Crystal	Symmetry	System	Method	Result
Ga3B4N4P3	R3m	on the lattice of Al3B4N4P3	rev-vdW-DF2	near-Fermi-level density of states (DOS, window half-width ≈ 0.4 eV) 0.105 states/eV per atom
Cu3AsS3Se	Cm	-2.25% biaxial strain in the (010) plane, other dimensions held	DFT (LDA)	near-Fermi-level density of states (DOS, window half-width ≈ 0.2 eV) 0.120 states/eV per atom
barium lead sulfide BaPb3S4	#123	-	MS0	harmonic average of the effective mass of holes over crystal directions 0.172 mₑ
C2N4O4Se3	#15	-	optPBE-vdW	effective mass of electrons 2.07 mₑ